Calculated properties

When a neutral Sc_Ga center in a sheet of ScGaS₃ (simulation box of 35 atoms) is calculated with DFT (PBE) (remark: doubtful), the electron affinity is 5.84 eV.

As measured, GaN (wurtzite, P63mc) has an electron affinity of 4.1 eV (298 K). We ran HSE06@PBE on the (110) surface of zinc-blende GaN (F-43m) (9.7 Å film) and found that its electron affinity is 4.03 eV.